With LAK on r2SCAN geometries, we obtain for a Ga atom (neighbours O at 1.82, 1.83 and 1.85 Å; H at 1.63 Å; nearest metal Zn at 3.10 Å; 1.63 Å from the defect) at an O vacancy holding one H (charge +1; as H on metal; the missing O was bonded to 1 Ga and 2 Zn; nearest metals Zn at 2.1 Å, Ga at 2.2 Å, Zn at 2.5 Å, Zn at 3.3 Å and Ga at 3.8 Å) in InGaZnO4 in a low-density amorphous state at 5.53 g/cm³ (remark: such values missed their lab check; a learned potential made the glass; includes a lasting rearrangement of the glass) a quadrupole coupling C_Q of ⁷¹Ga of 9.0 MHz and a field-gradient asymmetry η of 0.76. Calculations on a Ga atom (bonded to 5 O; to 6 O without the defect; 3.67 Å from the defect) at an O vacancy (charge +2; the missing O was bonded to 2 In and 1 Ga; nearest metals Ga at 2.1 Å, In at 2.4 Å, In at 2.7 Å, Ga at 3.0 Å and Ga at 3.4 Å) in amorphous In-Ga-O with In:Ga = 1:2 with LAK on r2SCAN geometries (remark: such values missed their lab check; a learned potential made the glass) yield a quadrupole coupling C_Q of ⁷¹Ga of -22.8 MHz. With r2SCAN, we obtain for a Ga atom (bonded to 5 O; 2.41 Å from the defect) at interstitial H (charge -1; as a hydroxyl; nearest metals Ga at 2.4 Å, In at 2.5 Å, Ga at 2.6 Å, In at 2.6 Å and In at 2.7 Å) in amorphous In-Ga-O with In:Ga = 2:1 (remark: such values missed their lab check; a learned potential made the glass; metals trap two of the electrons, and in HSE06 such forms are almost never as stable as charge +1) a quadrupole coupling C_Q of ⁷¹Ga of 28.0 MHz and a field-gradient asymmetry η of 0.15. With r2SCAN with semicore states, we obtain for a Ga atom (bonded to 4 O at 1.82 to 1.89 Å) (the higher in coupling of 2 such) in amorphous 2:2:1 indium-gallium-zinc oxide (defect-free, quenched sample 4) (remark: such values missed their lab check; a learned potential made the glass) a quadrupole coupling C_Q of ⁷¹Ga of 27.4 MHz. Calculations on a Ga atom (bonded to 4 O; 3.44 Å from the defect) at an O vacancy holding one H (charge -1; as H on metal; the missing O was bonded to 2 Ga and 2 Zn; nearest metals Ga at 1.8 Å, Zn at 2.6 Å, Zn at 2.8 Å, Zn at 3.3 Å and Zn at 3.4 Å) in amorphous Ga-Zn-O with Ga:Zn = 1:2 with HSE06 on r2SCAN geometries (remark: such values missed their lab check; a learned potential made the glass; metals trap two of the electrons, and in HSE06 such forms are almost never as stable as charge +1; includes a lasting rearrangement of the glass) yield a quadrupole coupling C_Q of ⁷¹Ga of 29.7 MHz. With HSE06 on r2SCAN geometries, we obtain for a Ga atom (with a share of the trapped electrons; neighbours O at 1.85, 1.93 and 1.99 Å; nearest metal Ga at 2.47 Å; 1.46 Å from the defect) at an O vacancy holding one H (charge -1; as H on metal; the missing O was bonded to 4 Ga; nearest metals Ga at 1.2 Å, Ga at 1.5 Å, Ga at 3.2 Å, Ga at 3.4 Å and Ga at 3.4 Å) in glassy Ga2O3 (remark: such values missed their lab check; a learned potential made the glass; metals trap two of the electrons, and in HSE06 such forms are almost never as stable as charge +1) a quadrupole coupling C_Q of ⁷¹Ga of 26.1 MHz and a field-gradient asymmetry η of 0.46. With LAK on r2SCAN geometries, we obtain for a Ga atom (bonded to 4 O at 1.80 to 1.90 Å) in amorphous 2:1:1 indium-gallium-zinc oxide (defect-free, quenched sample 3) (remark: such values missed their lab check; a learned potential made the glass) a quadrupole coupling C_Q of ⁷¹Ga of 17.4 MHz. Calculations on a Ga atom (bonded to 4 O; 3.47 Å from the defect) at interstitial H (charge -1; as H on metal; nearest metals Zn at 1.7 Å, In at 2.0 Å, Ga at 2.5 Å, Zn at 3.0 Å and In at 3.1 Å) in amorphous 4:2:3 indium-gallium-zinc oxide with r2SCAN (remark: such values missed their lab check; a learned potential made the glass; usually not the lowest form at this charge; includes a lasting rearrangement of the glass) yield a quadrupole coupling C_Q of ⁷¹Ga of 16.0 MHz and a field-gradient asymmetry η of 0.58. With r2SCAN with semicore states, we obtain for a Ga atom (bonded to 4 O at 1.83 to 1.88 Å) in amorphous 1:1:2 indium-gallium-zinc oxide (defect-free, quenched sample 3) (remark: such values missed their lab check; a learned potential made the glass) a quadrupole coupling C_Q of ⁷¹Ga of 10.5 MHz. With HSE06 on r2SCAN geometries, we obtain for a Ga atom (bonded to 4 O; 2.92 Å from the defect) at interstitial H (charge -1; as H on metal; nearest metals Ga at 1.5 Å, Zn at 1.7 Å, Ga at 2.9 Å, Ga at 3.3 Å and Ga at 3.4 Å) in amorphous 1:4:1 indium-gallium-zinc oxide (remark: such values missed their lab check; a learned potential made the glass; usually not the lowest form at this charge) a quadrupole coupling C_Q of ⁷¹Ga of -8.2 MHz. With r2SCAN, we obtain for a Ga atom (bonded to 4 O at 1.82 to 1.92 Å) in amorphous In-Ga-Zn oxide (In:Ga:Zn = 1:3:2) (defect-free, quenched sample 7) (remark: such values missed their lab check; a learned potential made the glass) a quadrupole coupling C_Q of ⁷¹Ga of 20.4 MHz and a field-gradient asymmetry η of 0.12. Calculations on a Ga atom (bonded to 4 O at 1.82 to 1.90 Å) (the lower in coupling of 2 such) in amorphous In-Ga-O with In:Ga = 1:1 (defect-free, quenched sample 4) with r2SCAN (remark: such values missed their lab check; a learned potential made the glass) yield a quadrupole coupling C_Q of ⁷¹Ga of -17.6 MHz and a field-gradient asymmetry η of 0.64. Calculations on a Ga atom (bonded to 4 O at 1.84 to 1.90 Å) in amorphous 1:2:1 indium-gallium-zinc oxide (defect-free, quenched sample 3) with r2SCAN (remark: such values missed their lab check; a learned potential made the glass) yield a quadrupole coupling C_Q of ⁷¹Ga of 18.7 MHz and a field-gradient asymmetry η of 0.57. With HSE06 on r2SCAN geometries, we obtain for a Ga atom (bonded to 4 O; 3.70 Å from the defect) at an O vacancy (charge 0; the missing O was bonded to 2 Ga and 2 Zn; nearest metals Ga at 1.4 Å, Ga at 1.6 Å, Zn at 2.1 Å, Zn at 2.6 Å and Ga at 3.4 Å) in amorphous Ga-Zn oxide (Ga:Zn = 2:1) (remark: such values missed their lab check; a learned potential made the glass) a quadrupole coupling C_Q of ⁷¹Ga of 31.0 MHz. With HSE06 on r2SCAN geometries, we obtain for a Ga atom (bonded to 6 O; 3.71 Å from the defect) at an O vacancy (charge +2; the missing O was bonded to 2 In and 2 Ga; nearest metals Ga at 2.0 Å, In at 2.4 Å, In at 3.0 Å, Ga at 3.1 Å and In at 3.3 Å) in amorphous In-Ga-O with In:Ga = 1:5 (remark: such values missed their lab check; a learned potential made the glass; includes a lasting rearrangement of the glass) a quadrupole coupling C_Q of ⁷¹Ga of -12.8 MHz. Calculations on a Ga atom (bonded to 5 O; 3.49 Å from the defect) at interstitial H (charge -1; as H on metal; nearest metals Ga at 1.6 Å, Zn at 1.9 Å, Ga at 2.5 Å, Zn at 3.2 Å and Zn at 3.5 Å) in amorphous 1:3:6 indium-gallium-zinc oxide with r2SCAN (remark: such values missed their lab check; a learned potential made the glass; usually not the lowest form at this charge; the sign means little, as η is near 1) yield a quadrupole coupling C_Q of ⁷¹Ga of -12.6 MHz and a field-gradient asymmetry η of 0.94.